First-principles data

At the DFT-PBEsol level, Cl6Cs2CuMn (I4/mmm) shows a formation energy of -1.39 eV/atom.
At the SevenNet-0 (machine-learned potential) level, substitutional Zn on the Pt site (ZnPt) (next to 2 In and 10 Pt) in InPt5 (P-62m) (1 out of 30) shows a substitution energy of -0.84 eV.
At the PET-OMAD-S (machine-learned potential) level, substitutional Y on the Nb site (YNb) in L10 IrNb (1 out of 16) shows a substitution energy of 0.44 eV.
According to hybrid DFT (HSE06), a (110)-cut slab of BiIrTh (approximately 7 Å thick, with Sc on the outermost Th sites) has a calculated band gap of 0.00 eV.
At the hybrid DFT (HSE06) level, the InZr5(100) surface (Cmmm) (film 8.8 angstroms in thickness) (remark: doubtful: it includes the strain energy of another functional's geometry) shows a surface energy of 1.61 J/m2.
At the DFT (r2SCAN) level, the neutral O vacancy (Vac_{O}) in scheelite-type O4VY (supercell size: 24 atoms) shows a mean outward shift of the defect site's first shell of neighbours of 0.123 Å and a largest shift of a host atom of 0.227 Å.
According to hybrid DFT (HSE06), TiBi4 (P4/mcc) has a calculated band gap of 0.00 eV.
At the WC level, substitutional Sc on the Nb site (ScNb) in BiNb2Pd9 (P4/mmm) (1 out of 4) shows a density of states within about 0.4 eV of the Fermi level of 0.565 states/eV per atom.